Simulation summary

r2SCAN+rVV10 run on amorphous GeS2, reaction S-S + HF → S-F + H-S of one molecule with one S-S bond, at one 2.02 Å bond picked for a low product and as typical, with the attacked S bonded to 1 S and 1 Ge, and the leaving S to 1 S and 1 Ge at an angle of 105° to the bond, with the molecule beside it, before it reacts (remark: a learned potential made the glass) finished: distance d between the S at the site of attack and the leaving S = 2.02 Å, interatomic distance from the attacked S center to the F of the reacting molecule = 3.48 Å, interatomic distance between the reacting molecule's F and the migrating H = 0.95 Å, internuclear distance r from the migrating H to the leaving-group S = 5.19 Å